Simulation summary

Task: estimate the r²SCAN result for tetragonal ScMoGe [I4/mmm, tetragonal].
Answer: density 6.70 g/cm³, cohesive energy 5.09 eV/atom and states at Fermi level 0.64 per eV per atom

Task: estimate the r²SCAN result for GdAu [Pm-3m].
Answer: density 12.40 g/cm³, energy above competing phases 38 meV/atom, cohesive energy 4.57 eV/atom and states at Fermi level 0.53 per eV per atom

As measured, LaBO3 (high-temperature monoclinic, P21/m) has a density of 5.12 g/cm³ (X-ray density).
Q: What does r²SCAN give for orthorhombic lanthanum borate [Pnma, orthorhombic]?
A: The density is 5.30 g/cm³ and the cohesive energy is 7.07 eV/atom.

Q: What does GGA-PBE give for rhombohedral Th2Co15Cu2 [R-3m, rhombohedral]?
A: The volume is 13.1 Å³/atom.

Task: estimate the DD-RSH-CAM with spin-orbit coupling result for tetragonal Ba2SbH [P4/nmm, tetragonal].
Answer: calculated band gap 1.09 eV

Task: estimate the r2SCAN+rVV10 result for tetragonal potassium diiodoaurate [I4/mcm, tetragonal].
Answer: formation energy -0.82 eV/atom

Q: What does r2SCAN+U give for double perovskite Sr2NiUO6?
A: The formation energy is -2.94 eV/atom.

Task: estimate the the RPA on formation and cohesion (on PBEsol's orbitals) result for 1T-Sc2CCl2.
Answer: formation energy by the RPA -1.77 eV per atom and cohesive energy by the RPA 5.03 eV per atom

Q: What does r2SCAN+U give for tetragonal KNiF2 [P4/mmm, tetragonal]?
A: The density is 3.81 g/cm³ and the energy above competing phases is 360 meV/atom.

Q: What does r2SCAN+D4 give for rhombohedral Y2CdSeS3 [R-3m, rhombohedral]?
A: The volume is 26.0 Å³/atom.

Q: What does r²SCAN give for KC2N3 [R3]?
A: The magnetic moment is 0.00 μB/atom.

Task: estimate the r²SCAN result for orthorhombic Ba3HfRe2O9 [Cmmm, orthorhombic].
Answer: density 8.98 g/cm³ and cohesive energy 6.30 eV/atom

Q: What does r²SCAN give for CsKTe [Pnma]?
A: The volume is 46.4 Å³/atom.

Q: What does r²SCAN give for orthorhombic PtRh2O4 [Pmn2_1, orthorhombic]?
A: The largest atomic moment is 0.30 μB, the magnetisation is 0.10 T, the size of the spin polarisation at Fermi level is 31 % and the lead of parallel spins over the best other order is 25 meV per magnetic atom.

Task: estimate the r²SCAN result for tetragonal SrRuGeF [P4/nmm, tetragonal].
Answer: volume 19.0 Å³/atom

Task: estimate the r2SCAN+D4 result for triclinic (SOBr2)(SO2Cl2) [P1, triclinic].
Answer: magnetic moment 0.00 μB/atom